PBE+U predicts that LiTi2VF11 (space group C2/m, #12) has a largest on-site spin moment of 2.560 Bohr magnetons.

HSE03 predicts that Pb2HfRuO6 (space group I4/m, #87) (biaxially strained by +2.4% in the (110) plane) has a largest on-site spin moment of 1.554 Bohr magnetons.

PBEsol+U gives BiMn2SbO6 (space group R3, #146) (magnetic ordering: ferromagnetic) a largest on-site spin moment of 4.177 Bohr magnetons.

r2SCANh predicts that M'-DyTaO4 (-2% [010] uniaxial strain) (remark: not the ground state) has a largest on-site spin moment of 4.941 Bohr magnetons.